First-principles data

Mo$_{3}$Fe$_{3}$N (Fd$\bar{3}$m); r2SCAN+rVV10 (remark: not the ground state); mean density of states in a window of roughly ±0.4 eV centred on E$_{F}$ 0.734 states/eV per atom; spin polarization near the Fermi level -0.75 %; largest on-site spin moment 2.516 μ_B
Fe$_{2}$CoNi (I$\bar{4}$m2), (1 0 0) face, thickness t = 5.2 Å; MEAM (force field); surface formation energy 2.3 J/m2